Relaxed structures from a DFT study of In2O3 (Ia-3); bixbyite-type structure, in shear on (011) along [100]

They can include metastable forms, forms that only their symmetry keeps from distorting, and reference structures, such as a clean host or a free molecule. Many lattices were held, and may come from another functional.

The crystal (In2O3), relaxed in RPBE with its shear strain held at 3.5% and its other strains free:
{"group": "P-1", "cell": {"a": 8.845, "b": 8.989, "c": 8.989, "alpha": 109.47, "beta": 108.79, "gamma": 108.78}, "sites": [["In", "1b", 0, 0, 0.5], ["In", "1c", 0, 0.5, 0], ["In", "1d", 0.5, 0, 0], ["In", "1h", 0.5, 0.5, 0.5], ["In", "2i", 0.0327, 0.7503, 0.784], ["In", "2i", 0.2181, 0.9663, 0.2509], ["In", "2i", 0.247, 0.7136, 0.4648], ["In", "2i", 0.2503, 0.2161, 0.9655], ["In", "2i", 0.2866, 0.5359, 0.7517], ["In", "2i", 0.4643, 0.2488, 0.7138], ["O", "2i", 0.006, 0.0431, 0.2711], ["O", "2i", 0.0377, 0.4941, 0.7659], ["O", "2i", 0.0426, 0.271, 0.0056], ["O", "2i", 0.2258, 0.4552, 0.4624], ["O", "2i", 0.2261, 0.271, 0.7327], ["O", "2i", 0.2362, 0.9623, 0.5068], ["O", "2i", 0.2669, 0.7729, 0.7292], ["O", "2i", 0.2699, 0.0065, 0.0435], ["O", "2i", 0.2703, 0.7326, 0.2272], ["O", "2i", 0.4543, 0.4618, 0.2272], ["O", "2i", 0.4624, 0.2274, 0.4555], ["O", "2i", 0.4931, 0.766, 0.0385]]}

The crystal (In2O3), relaxed in RPBE with its shear strain held at 7% and its other strains free:
{"group": "P-1", "cell": {"a": 8.71, "b": 8.991, "c": 8.991, "alpha": 109.47, "beta": 108.06, "gamma": 108.06}, "sites": [["In", "1b", 0, 0, 0.5], ["In", "1c", 0, 0.5, 0], ["In", "1d", 0.5, 0, 0], ["In", "1h", 0.5, 0.5, 0.5], ["In", "2i", 0.0307, 0.7832, 0.7502], ["In", "2i", 0.221, 0.252, 0.9673], ["In", "2i", 0.244, 0.4641, 0.7118], ["In", "2i", 0.2507, 0.9654, 0.2165], ["In", "2i", 0.2884, 0.7533, 0.5372], ["In", "2i", 0.4633, 0.712, 0.2476], ["O", "2i", 0.0059, 0.2707, 0.0425], ["O", "2i", 0.0374, 0.7661, 0.4943], ["O", "2i", 0.0412, 0.0054, 0.2705], ["O", "2i", 0.224, 0.4628, 0.4548], ["O", "2i", 0.2242, 0.7313, 0.2699], ["O", "2i", 0.2379, 0.5073, 0.9623], ["O", "2i", 0.268, 0.7305, 0.7736], ["O", "2i", 0.2681, 0.0433, 0.0072], ["O", "2i", 0.2683, 0.2264, 0.7312], ["O", "2i", 0.453, 0.2269, 0.4617], ["O", "2i", 0.4629, 0.4555, 0.2273], ["O", "2i", 0.4926, 0.0394, 0.7667]]}

The crystal (In2O3), relaxed in RPBE with its shear strain held at 10.5% and its other strains free:
{"group": "P-1", "cell": {"a": 8.588, "b": 8.991, "c": 8.991, "alpha": 109.43, "beta": 107.3, "gamma": 107.31}, "sites": [["In", "1b", 0, 0, 0.5], ["In", "1c", 0, 0.5, 0], ["In", "1d", 0.5, 0, 0], ["In", "1h", 0.5, 0.5, 0.5], ["In", "2i", 0.0281, 0.7818, 0.7496], ["In", "2i", 0.2244, 0.2535, 0.9687], ["In", "2i", 0.2412, 0.4636, 0.7103], ["In", "2i", 0.2511, 0.9654, 0.2171], ["In", "2i", 0.2898, 0.7547, 0.5383], ["In", "2i", 0.4626, 0.7105, 0.2465], ["O", "2i", 0.0062, 0.2707, 0.0423], ["O", "2i", 0.0367, 0.7662, 0.4944], ["O", "2i", 0.0399, 0.0057, 0.2702], ["O", "2i", 0.2222, 0.7305, 0.269], ["O", "2i", 0.2225, 0.4638, 0.4549], ["O", "2i", 0.2399, 0.5079, 0.9626], ["O", "2i", 0.2664, 0.226, 0.7302], ["O", "2i", 0.2667, 0.0437, 0.0087], ["O", "2i", 0.2686, 0.7316, 0.7741], ["O", "2i", 0.4519, 0.2269, 0.4622], ["O", "2i", 0.4637, 0.4557, 0.2274], ["O", "2i", 0.4919, 0.0404, 0.7677]]}

The crystal (In2O3), relaxed in RPBE with its shear strain held at 14% and its other strains free:
{"group": "P-1", "cell": {"a": 8.481, "b": 8.991, "c": 8.992, "alpha": 109.36, "beta": 106.51, "gamma": 106.54}, "sites": [["In", "1b", 0, 0, 0.5], ["In", "1c", 0, 0.5, 0], ["In", "1d", 0.5, 0, 0], ["In", "1h", 0.5, 0.5, 0.5], ["In", "2i", 0.0245, 0.7792, 0.7479], ["In", "2i", 0.2285, 0.2557, 0.971], ["In", "2i", 0.2388, 0.4633, 0.7093], ["In", "2i", 0.2517, 0.9656, 0.2178], ["In", "2i", 0.2907, 0.7557, 0.5391], ["In", "2i", 0.4623, 0.7093, 0.2457], ["O", "2i", 0.0071, 0.2712, 0.0428], ["O", "2i", 0.0358, 0.766, 0.4941], ["O", "2i", 0.0391, 0.0067, 0.2703], ["O", "2i", 0.2207, 0.7303, 0.2681], ["O", "2i", 0.2213, 0.4649, 0.4555], ["O", "2i", 0.2418, 0.5085, 0.9631], ["O", "2i", 0.2647, 0.2261, 0.7298], ["O", "2i", 0.2663, 0.0452, 0.0111], ["O", "2i", 0.2684, 0.7323, 0.774], ["O", "2i", 0.4514, 0.2272, 0.4633], ["O", "2i", 0.4647, 0.4562, 0.2279], ["O", "2i", 0.4913, 0.0415, 0.7688]]}

The crystal (In2O3), relaxed in RPBE with its shear strain held at 17.5% and its other strains free:
{"group": "P-1", "cell": {"a": 8.396, "b": 8.988, "c": 8.992, "alpha": 109.16, "beta": 105.7, "gamma": 105.75}, "sites": [["In", "1b", 0, 0, 0.5], ["In", "1c", 0, 0.5, 0], ["In", "1d", 0.5, 0, 0], ["In", "1h", 0.5, 0.5, 0.5], ["In", "2i", 0.0187, 0.7744, 0.7439], ["In", "2i", 0.2341, 0.2594, 0.9749], ["In", "2i", 0.2368, 0.4632, 0.7092], ["In", "2i", 0.2527, 0.9665, 0.219], ["In", "2i", 0.2909, 0.7565, 0.5396], ["In", "2i", 0.4626, 0.709, 0.2455], ["O", "2i", 0.0091, 0.2723, 0.0443], ["O", "2i", 0.0343, 0.7652, 0.4928], ["O", "2i", 0.0395, 0.0094, 0.2715], ["O", "2i", 0.2195, 0.7307, 0.2674], ["O", "2i", 0.2209, 0.4665, 0.4569], ["O", "2i", 0.2437, 0.5096, 0.964], ["O", "2i", 0.2634, 0.2268, 0.7307], ["O", "2i", 0.2667, 0.7324, 0.7731], ["O", "2i", 0.2679, 0.0486, 0.0153], ["O", "2i", 0.4519, 0.2281, 0.4648], ["O", "2i", 0.4663, 0.4575, 0.2289], ["O", "2i", 0.4907, 0.0425, 0.7699]]}

The crystal (In2O3), relaxed in RPBE with its shear strain held at 24.5% and its other strains free:
{"group": "P-1", "cell": {"a": 8.427, "b": 8.954, "c": 8.955, "alpha": 107.79, "beta": 104.07, "gamma": 104.09}, "sites": [["In", "1b", 0, 0, 0.5], ["In", "1c", 0, 0.5, 0], ["In", "1d", 0.5, 0, 0], ["In", "1h", 0.5, 0.5, 0.5], ["In", "2i", 0.0035, 0.2769, 0.2488], ["In", "2i", 0.2377, 0.7149, 0.4656], ["In", "2i", 0.2564, 0.9982, 0.2805], ["In", "2i", 0.2791, 0.249, 0.9969], ["In", "2i", 0.2841, 0.5363, 0.7564], ["In", "2i", 0.4656, 0.2442, 0.7151], ["O", "2i", 0.0246, 0.4803, 0.7574], ["O", "2i", 0.0339, 0.0658, 0.2932], ["O", "2i", 0.0536, 0.2837, 0.0272], ["O", "2i", 0.2278, 0.465, 0.4736], ["O", "2i", 0.2325, 0.2759, 0.7524], ["O", "2i", 0.2486, 0.972, 0.5218], ["O", "2i", 0.2515, 0.7651, 0.7283], ["O", "2i", 0.2677, 0.7471, 0.2355], ["O", "2i", 0.2854, 0.0385, 0.0675], ["O", "2i", 0.4595, 0.4717, 0.2335], ["O", "2i", 0.4738, 0.2343, 0.4657], ["O", "2i", 0.4775, 0.7633, 0.0334]]}

The crystal (In2O3), relaxed in RPBE with its shear strain held at 22.75% and its other strains free:
{"group": "P-1", "cell": {"a": 8.392, "b": 8.961, "c": 8.963, "alpha": 108.2, "beta": 104.51, "gamma": 104.51}, "sites": [["In", "1b", 0, 0, 0.5], ["In", "1c", 0, 0.5, 0], ["In", "1d", 0.5, 0, 0], ["In", "1h", 0.5, 0.5, 0.5], ["In", "2i", 0.0021, 0.7569, 0.729], ["In", "2i", 0.2368, 0.4646, 0.7129], ["In", "2i", 0.2503, 0.2742, 0.9916], ["In", "2i", 0.2704, 0.9874, 0.2397], ["In", "2i", 0.2871, 0.7577, 0.5383], ["In", "2i", 0.4648, 0.7132, 0.2447], ["O", "2i", 0.0258, 0.2858, 0.0582], ["O", "2i", 0.0276, 0.7595, 0.484], ["O", "2i", 0.0485, 0.0225, 0.2798], ["O", "2i", 0.2254, 0.4721, 0.4628], ["O", "2i", 0.2272, 0.7448, 0.2721], ["O", "2i", 0.2477, 0.518, 0.9695], ["O", "2i", 0.2569, 0.7304, 0.7685], ["O", "2i", 0.2654, 0.232, 0.7416], ["O", "2i", 0.2801, 0.062, 0.0322], ["O", "2i", 0.4565, 0.2315, 0.4697], ["O", "2i", 0.4719, 0.4635, 0.233], ["O", "2i", 0.4812, 0.036, 0.7646]]}

The crystal (In2O3), relaxed in RPBE with its shear strain held at 21.88% and its other strains free:
{"group": "P-1", "cell": {"a": 8.371, "b": 8.97, "c": 8.972, "alpha": 108.43, "beta": 104.7, "gamma": 104.75}, "sites": [["In", "1b", 0, 0, 0.5], ["In", "1c", 0, 0.5, 0], ["In", "1d", 0.5, 0, 0], ["In", "1h", 0.5, 0.5, 0.5], ["In", "2i", 0.0055, 0.7608, 0.7327], ["In", "2i", 0.2362, 0.4642, 0.7118], ["In", "2i", 0.2467, 0.2707, 0.9876], ["In", "2i", 0.2641, 0.9801, 0.2326], ["In", "2i", 0.2888, 0.7581, 0.5393], ["In", "2i", 0.4646, 0.7122, 0.2455], ["O", "2i", 0.0203, 0.2809, 0.0533], ["O", "2i", 0.0294, 0.7612, 0.4863], ["O", "2i", 0.0458, 0.0195, 0.2776], ["O", "2i", 0.2239, 0.471, 0.4614], ["O", "2i", 0.2241, 0.7399, 0.2701], ["O", "2i", 0.2471, 0.5157, 0.9681], ["O", "2i", 0.2594, 0.731, 0.7699], ["O", "2i", 0.2643, 0.2306, 0.7386], ["O", "2i", 0.2772, 0.0592, 0.0285], ["O", "2i", 0.4548, 0.2304, 0.4684], ["O", "2i", 0.4706, 0.462, 0.2321], ["O", "2i", 0.4841, 0.0381, 0.7662]]}

The crystal (In2O3), relaxed in RPBE with its shear strain held at 20.26% and its other strains free:
{"group": "P-1", "cell": {"a": 8.357, "b": 8.985, "c": 8.99, "alpha": 108.81, "beta": 105.07, "gamma": 105.16}, "sites": [["In", "1b", 0, 0, 0.5], ["In", "1c", 0, 0.5, 0], ["In", "1d", 0.5, 0, 0], ["In", "1h", 0.5, 0.5, 0.5], ["In", "2i", 0.0114, 0.7673, 0.738], ["In", "2i", 0.236, 0.4634, 0.7101], ["In", "2i", 0.2403, 0.2646, 0.9804], ["In", "2i", 0.2544, 0.9685, 0.2211], ["In", "2i", 0.2902, 0.757, 0.5395], ["In", "2i", 0.4636, 0.7101, 0.2461], ["O", "2i", 0.0121, 0.2739, 0.0465], ["O", "2i", 0.0324, 0.7639, 0.4901], ["O", "2i", 0.042, 0.0143, 0.2743], ["O", "2i", 0.2196, 0.7322, 0.2671], ["O", "2i", 0.2216, 0.4684, 0.4589], ["O", "2i", 0.2453, 0.5116, 0.9654], ["O", "2i", 0.263, 0.7316, 0.7712], ["O", "2i", 0.263, 0.2281, 0.7335], ["O", "2i", 0.2724, 0.0543, 0.0216], ["O", "2i", 0.4535, 0.2294, 0.4668], ["O", "2i", 0.4683, 0.4595, 0.2303], ["O", "2i", 0.4897, 0.0423, 0.7698]]}

The crystal (In2O3), relaxed in RPBE with its shear strain held at 21% and its other strains free:
{"group": "P-1", "cell": {"a": 8.359, "b": 8.978, "c": 8.981, "alpha": 108.67, "beta": 104.89, "gamma": 104.97}, "sites": [["In", "1b", 0, 0, 0.5], ["In", "1c", 0, 0.5, 0], ["In", "1d", 0.5, 0, 0], ["In", "1h", 0.5, 0.5, 0.5], ["In", "2i", 0.0087, 0.7643, 0.7357], ["In", "2i", 0.2361, 0.4638, 0.7109], ["In", "2i", 0.2426, 0.2668, 0.9832], ["In", "2i", 0.259, 0.9741, 0.2268], ["In", "2i", 0.2897, 0.7577, 0.5395], ["In", "2i", 0.4639, 0.7108, 0.2456], ["O", "2i", 0.0156, 0.277, 0.0495], ["O", "2i", 0.0308, 0.7625, 0.4886], ["O", "2i", 0.0429, 0.0161, 0.2752], ["O", "2i", 0.2215, 0.7357, 0.2684], ["O", "2i", 0.2227, 0.4698, 0.46], ["O", "2i", 0.2462, 0.5134, 0.9667], ["O", "2i", 0.2617, 0.7315, 0.7708], ["O", "2i", 0.2634, 0.2291, 0.7355], ["O", "2i", 0.2745, 0.0565, 0.025], ["O", "2i", 0.4537, 0.2294, 0.4674], ["O", "2i", 0.4692, 0.4605, 0.2312], ["O", "2i", 0.487, 0.0405, 0.7682]]}
